Computed values

[PBEsol on HSE06 geometries] low quartz (silica), complex of C replacing O and a Li interstitial, spin-1/2 center with charge 0 and roughly C1 symmetry: total spin population on the C atoms = 0.77 electrons, total spin population on the Li atoms = 0.00 electrons, total spin population on the O atoms = 0.17 electrons, total spin population on the Si atoms = 0.05 electrons
[DD-PBE0 on HSE06 geometries] cubic diamond (carbon), complex of a substitutional Ge atom and a single vacancy, +1 charge state, S = 1/2, approximate C2h symmetry: total spin population on the C atoms = 1.01 electrons, total spin population on the Ge atoms = -0.01 electrons
[r²SCAN on HSE06 geometries] 3C-SiC [F-43m], Pt on Si's site, 3C polytype, charge -1, spin 3/2, about Td symmetry: total spin population on the C atoms = 1.57 electrons, total spin population on the Pt atoms = 0.80 electrons, total spin population on the Si atoms = 0.63 electrons
[DD-PBE0 on HSE06 geometries] monoclinic zirconia, complex of C replacing O and Nb replacing Zr, -2 charge state, spin-1/2, at the O site with 4 Zr neighbors at an average distance of 2.21 Å, near-C1 symmetry: total spin population on the C atoms = 0.00 electrons, total spin population on the Nb atoms = 0.71 electrons, total spin population on the O atoms = 0.18 electrons, total spin population on the Zr atoms = 0.11 electrons